Computed values

## intermediate in the aqueous cleavage of the Si-H bond of Si(SiH3)2F-H (a cluster model of silicon) by acid hydrolysis with H3O⁺, 3 further explicit waters, etchant at 1 mol/L, associative path; at this point: adduct
ωB97M-V/SMD//B3LYP-D4 results
Wiberg bond index (WBI) for the Si-H bond to the departing group: 0.93
IAO charge on the central Si atom: 0.69 e
IAO atomic charge on the departing H atom: -0.13 e
Si-O Wiberg bond order (new bond): 0.20

## the intermediate in the aqueous cleavage of the Si-H bond of SiH3-H by HF2⁻ with NH4⁺, 3 further explicit waters, etchant at 1 mol/L, its parts already together, associative path; at this point: adduct
ωB97M-V/SMD//B3LYP-D4 results
Wiberg bond index (WBI) for the Si-H bond to the departing group: 0.92
IAO charge on the central Si atom: 0.70 e
IAO atomic charge on the departing H atom: -0.20 e
Si-F Wiberg bond order (new bond): 0.28